DFT results

α-cristobalite SiO2(101) with 4.9 Si-H per nm², etch step (*O)3SiH + HCl(g) → (*O)2SiHCl + *OH (HCl breaking the Si-O back bond), supercell cross-section 1.63 nm² / RPBE//r²SCAN+rVV10 (remark: r2SCAN+rVV10 missed its lab check on barriers) / activation energy Ea with respect to the adsorbed reactant state: 1.30 eV / energy of the transition state with respect to the infinitely separated reactants: 1.37 eV / back-reaction barrier: 0.23 eV / overall energy barrier (largest rise from any state to a later one): 1.37 eV
Si(100)-(2×1):H with one H per dimer atom, reaction Si-H* + Hf(MeCp)2Me2 → Si-Hf(MeCp)2Me* + CH4 (Hf(MeCp)2Me2 = dimethylbis(methylcyclopentadienyl)hafnium), simulation cell cross-section 1.18 nm² / rev-vdW-DF2//r²SCAN+rVV10 (remark: r2SCAN+rVV10 missed its lab check on barriers; crowded by its periodic images) / reaction barrier from the adsorbed state: 0.94 eV
a-Si3N4 slab terminated by NH2 (4.3 nm⁻²) and NH (4.3 nm⁻²), reaction N-H* + SiMe2(tBu)(NMe2) → N-SiMe2(tBu)* + HNMe2 (SiMe2(tBu)(NMe2) = (tert-butyl)(dimethylamino)dimethylsilane), simulation cell cross-section 1.16 nm² / HSE06-D3(BJ)//r²SCAN+rVV10 (remark: r2SCAN+rVV10 missed its lab check on barriers; its edge-sharing tetrahedra may be unusually reactive; one patch of a glass that a learned potential made; the slab has a lower form) / reaction barrier from the adsorbed state: 1.58 eV / energy of the transition state with respect to the separated reactants: 0.80 eV
otherwise hydrogen-terminated Si(110) surface, reaction BH3(g) → BH2* + H* (dissociative adsorption; BH2 goes to the Ge atom and H to the Si atom) at two bonded surface atoms (bare Si and bare Ge), periodic surface cell, 1.25 nm² / HSE06-D3(BJ)//r²SCAN+rVV10 with a CCSD(T) cluster correction (remark: r2SCAN+rVV10 missed its lab check on barriers) / energy barrier measured from the adsorbed state: 0.01 eV / ETS − E(separated reactants): -1.44 eV / reverse barrier height Eb,rev: 0.44 eV
amorphous HfO2 with 6.7 OH per nm², reaction O-H* + Hf(NMe2)4 → O-Hf(NMe2)3* + HNMe2 (Hf(NMe2)4 = tetrakis(dimethylamido)hafnium), 1.19 nm² cell / optB88-vdW//r²SCAN+rVV10 (remark: r2SCAN+rVV10 missed its lab check on barriers; a lower path may exist; includes a rearrangement of the surface; one patch of a glass that a learned potential made) / reaction barrier from the adsorbed state: 0.02 eV